Computed values

When cubic ZnTi3C (Pm-3m, #221) is calculated with r2SCAN meta-GGA, the total magnetic moment per atom is 0.00 μB per atom.
When hexagonal MnPbO3 (P6_3mc, #186) is calculated with r2SCAN meta-GGA, the total magnetic moment per atom is 0.00 μB per atom.
When hexagonal Rh6TiSi4 (P-6m2, #187) is calculated with r2SCAN meta-GGA, the total magnetic moment per atom is 0.00 μB per atom.
We ran r2SCAN meta-GGA on YMn4B4 (P42/nmc) and found that its total magnetic moment per atom is 1.07 μB per atom.
We ran r2SCAN meta-GGA on triclinic RuBr2Cl6 (P-1, #2) (remark: the magnetic order is undecided) and found that its total magnetic moment per atom is 0.00 μB per atom.
We ran r2SCAN+rVV10 on tetragonal YRb2BrF4 (P4/mmm, #123) and found that its total magnetic moment per atom is 0.00 μB per atom.
We ran r2SCAN meta-GGA on La4Mn (P-3m1) and found that its total magnetic moment per atom is 0.62 μB per atom.
We ran HSE06 hybrid DFT on monoclinic Hf4O5N2 (Cm, #8) and found that its total magnetic moment per atom is 0.00 μB per atom.